Relaxed structures from a DFT study of C on O's site next to La on Al's site in Al2O3 (R-3c)

They can include metastable forms, forms that only their symmetry keeps from distorting, and reference structures, such as a clean host or a free molecule. Many lattices were held, and may come from another functional. Learned potentials proposed many of the starting structures, and made any amorphous part.

A supercell with the defect (75 Al, 1 C, 1 La and 113 O atoms, charge -1, net moment 1 μB), relaxed in HSE06:
190
Lattice="4.7596 10.9917 -4.3321 7.1393 -9.6178 -4.3321 -11.8989 -1.374 -4.3321" pbc="T T T"
Al -0.003 -0.033 -11.096
Al 0.016 -2.782 -10.618
Al -2.378 1.373 -10.587
Al 2.383 1.367 -10.598
O -0.929 -4.141 -9.763
O -3.11 -2.886 -9.77
O 1.663 -2.864 -9.759
O -0.698 -1.304 -9.841
O 4.044 -1.259 -9.754
O 1.48 -0.021 -9.761
O 4.026 1.26 -9.753
O -0.91 4.152 -9.799
O -3.127 -5.393 -9.746
O -3.28 0.021 -9.67
O 6.213 0.016 -9.736
O -0.749 1.264 -9.675
O -3.104 2.831 -9.665
O 1.663 2.854 -9.75
O -3.107 5.395 -9.746
Al -4.78 -5.501 -8.908
Al -0.018 -5.499 -8.895
Al -2.338 -1.465 -8.931
Al 2.423 -1.408 -8.907
Al 7.141 -1.358 -8.912
Al 4.766 2.735 -8.905
Al -4.854 2.751 -8.902
Al 0.043 2.813 -8.9
Al -2.372 6.907 -8.908
Al -4.86 -0.064 -8.451
Al 0.117 -0.067 -8.478
Al -4.762 -8.246 -8.422
Al -2.4 -4.192 -8.423
Al 2.378 -4.126 -8.415
Al 4.764 0.001 -8.43
Al 9.52 0 -8.431
Al 2.433 4.135 -8.419
Al -2.378 4.22 -8.444
Al -4.756 8.245 -8.434
O -1.389 -0.538 -7.672
O -3.851 -9.626 -7.564
O -6.411 -8.362 -7.557
O -1.664 -8.367 -7.574
O -4.031 -6.763 -7.585
O 0.719 -6.756 -7.565
O -6.226 -5.496 -7.597
O -1.461 -5.534 -7.58
O -4.056 -4.248 -7.593
O 0.73 -4.249 -7.578
O 5.494 -4.22 -7.574
O -1.663 -2.808 -7.551
O -6.425 -2.644 -7.595
O 3.141 -2.648 -7.591
O 7.861 -2.624 -7.58
O -3.843 -1.41 -7.647
O 1 -1.43 -7.602
O 5.684 -1.367 -7.582
O 10.442 -1.384 -7.599
O -6.484 -0.141 -7.589
O 3.117 -0.115 -7.588
O 7.872 -0.096 -7.562
O -4.479 1.492 -7.616
O 0.719 1.481 -7.585
O 5.48 1.48 -7.595
O 10.242 1.489 -7.568
O 3.311 2.733 -7.586
O 8.065 2.749 -7.557
O -6.34 2.843 -7.552
O -1.244 3.108 -7.6
O -4.03 3.998 -7.574
O 5.48 4.015 -7.581
O -6.402 5.622 -7.59
O 3.132 5.625 -7.581
O -1.641 5.676 -7.588
O -3.836 6.874 -7.589
O 0.932 6.876 -7.575
O -6.397 8.127 -7.61
O -1.655 8.153 -7.586
O -4.034 9.727 -7.581
O 3.289 -5.455 -7.527
O 0.858 4.066 -7.549
La -2.372 1.295 -7.111
Al -7.121 -6.863 -6.741
Al -2.388 -6.883 -6.734
Al 2.376 -6.858 -6.721
Al 0.018 -2.775 -6.744
Al 4.768 -2.75 -6.739
Al -4.773 -2.739 -6.741
Al 9.511 -2.742 -6.743
Al -7.16 1.39 -6.739
Al 2.374 1.36 -6.734
Al 7.116 1.388 -6.748
Al -4.746 5.499 -6.735
Al 0.017 5.514 -6.74
Al 4.766 5.501 -6.737
Al -2.375 9.629 -6.743
Al 2.388 -9.6 -6.262
Al -4.748 -5.477 -6.272
Al 0.001 -5.509 -6.25
Al -7.166 -1.375 -6.263
Al 2.381 -1.388 -6.26
Al 7.134 -1.375 -6.267
Al -9.539 2.743 -6.253
Al 4.729 2.749 -6.271
Al -2.366 6.883 -6.265
Al 2.381 6.89 -6.256
Al 7.141 6.871 -6.261
Al 4.753 -5.499 -6.248
Al -2.327 -1.519 -6.236
Al -4.835 2.775 -6.205
Al 0.073 2.829 -6.211
O 6.368 2.628 -5.473
O 4.034 -9.726 -5.395
O 1.646 -8.132 -5.385
O 6.409 -8.127 -5.393
O -0.917 -6.883 -5.408
O 3.836 -6.858 -5.376
O -3.096 -5.62 -5.423
O 1.65 -5.614 -5.396
O 6.403 -5.61 -5.405
O -5.501 -4.016 -5.425
O -0.711 -4.042 -5.394
O 4.041 -4.012 -5.4
O -3.323 -2.835 -5.421
O 1.493 -2.778 -5.422
O -8.078 -2.749 -5.422
O 6.214 -2.744 -5.422
O -0.648 -1.552 -5.409
O -10.252 -1.492 -5.404
O -5.543 -1.523 -5.415
O 4.026 -1.496 -5.423
O -7.897 0.108 -5.418
O 1.652 0.106 -5.42
O 6.384 0.108 -5.431
O -10.453 1.374 -5.4
O -5.765 1.402 -5.39
O 3.828 1.365 -5.42
O -7.91 2.642 -5.394
O 1.704 2.655 -5.41
O 4.021 4.249 -5.426
O -5.516 4.265 -5.401
O -0.708 4.293 -5.39
O -3.298 5.519 -5.416
O 1.47 5.522 -5.398
O 6.206 5.509 -5.419
O -0.722 6.786 -5.417
O 4.032 6.772 -5.416
O 1.656 8.364 -5.402
O 6.413 8.35 -5.423
O 3.839 9.624 -5.407
C -3.054 -0.009 -5.322
O -0.751 1.511 -5.296
O -3.219 2.756 -5.316
Al 4.757 -8.242 -4.571
Al -2.371 -4.143 -4.565
Al 2.39 -4.131 -4.57
Al -9.529 -0.004 -4.576
Al -4.801 0 -4.587
Al -0.024 0.018 -4.57
Al 4.717 -0.018 -4.574
Al 2.387 4.139 -4.563
Al -2.384 4.151 -4.551
Al 4.764 8.261 -4.585
Al 2.375 -6.874 -4.08
Al 0.016 -2.752 -4.093
Al 4.755 -2.753 -4.096
Al -4.752 -2.74 -4.094
Al -7.16 1.38 -4.086
Al -2.414 1.402 -4.125
Al 2.37 1.377 -4.084
Al 0.003 5.511 -4.09
Al 4.714 5.538 -4.09
O 3.277 -0.019 -3.257
O 3.074 5.399 -3.253
O 3.115 -5.396 -3.222
O 0.935 -4.123 -3.244
O -1.648 -2.852 -3.249
O 3.113 -2.868 -3.245
O -4.059 -1.29 -3.188
O 0.736 -1.271 -3.244
O -6.235 0.006 -3.25
O -1.42 0.017 -3.207
O -4.058 1.29 -3.166
O 0.765 1.261 -3.198
O -1.669 2.882 -3.221
O 3.096 2.867 -3.243
O 0.914 4.123 -3.243
Al -2.379 -1.351 -2.424
Al 2.366 -1.383 -2.412
Al -0.013 2.742 -2.411
Al 0.002 0.006 -1.926
